Simulation summary

Calculations on the Ti adatom on freestanding 1L-WSe₂ (2H, biaxial strain ε = +4%) with HSE06 (remark: a charge is only barely stable) yield an equilibrium charge state at midgap of 1 e, an upper limit of the stable charge-state range of 2 e and a most negative stable charge state of 0.00 e.